Computed values

At the r2SCAN ΔSCF on r2SCAN+rVV10 geometries level, a C atom (in CH3Cl2Si; bonded to 3 H and Si) of reacted SiMeCl3 (split into CH3Cl2Si (on O) and Cl (with no bond to the surface)) on amorphous Al2O3 bearing 7.2 OH groups per square nanometer (coverage 0.90 per nm²) (remark: its lab check passed, but had no case like this; one small patch, and a learned potential made the glass; the surface is metastable, as it has a lower form; other products may be lower) shows a C 1s binding energy (referenced to the vacuum level of the adsorbate-free surface, calibrated to one measured line) of 289.58 eV.
At the ωB97M-V//ωB97X-D3(BJ) level, gaseous Rh(O)H2 (name: dihydridooxorhodium) shows an O 2p character of the added electron's orbital in the geometry-optimised anion of 43 %, a Rh 4d character of the added electron's orbital in the geometry-optimised anion of 40 %, a Rh 5s character of the added electron's orbital in the geometry-optimised anion of 13 %, a portion of the geometry-optimised anion's extra-electron orbital falling outside the shells occupied in the free atoms of 4 % and an rms radius of the anion orbital holding the extra electron after geometry relaxation of 1.5 Å.
According to r2SCAN+rVV10 on r2SCAN geometries, interstitial La in amorphous BN with sp²-hybridized bonding (mean over cells' lowest sites) (remark: not checked against measurements; the glass is a bond-switching model; a charge between them is left out, as it didn't stay on the guest) has a charge-state transition level (3+/+) referenced to the VBM of 0.22 eV.
At the RPBE//PBE0-D3(BJ) level, the gas-phase reaction MoI4 → MoI3 + I (remark: not checked against measurements) shows a molar enthalpy of reaction at 298 K of 208.4 kJ mol⁻¹.
According to r2SCAN+rVV10, a Rh monomer on Pt(111) (unreacted with the surface) (remark: this method missed its lab check; includes a change of the slab's own moment; the program warned about an electronic state) has a binding energy relative to the free atom (positive = bound) of 4.17 eV.
According to ωB97M-V//ωB97X-D3(BJ), the gas-phase dissociative electron attachment e⁻ + PCl2(OEt) → PCl2 + OEt⁻ (remark: not checked against measurements) has a thermochemical threshold Eth(0 K) of 2.20 eV.
According to r2SCAN+rVV10, GaN(0001) with OH on three of every four top Ga atoms and H2O on the fourth, with adsorbed O2 (coverage 0.95 per nm², intact) (remark: the slab has an unscreened polarization field; the surface is metastable, as it has a lower form) has an adsorbate charge state from Bader charge analysis (net charge, electron gain negative) of -0.01 e, a shift in the local vacuum level above the surface upon adsorption of -0.02 eV and an unsigned net spin moment of the adsorbate by Hirshfeld population analysis of 1.98 μ_B.
According to r2SCAN on r2SCAN+rVV10 geometries, the adsorbed product of the step N-H* + MoCl5 → N-MoCl4* + HCl on (0001) surface of β-Si3N4 with NH2 and NH coverages of 6.0 and 6.0 nm⁻² (coverage 0.67 per nm²) (remark: the product may have lower forms) has an E_vac(with adsorbate) − E_vac(without adsorbate) of 2.09 eV.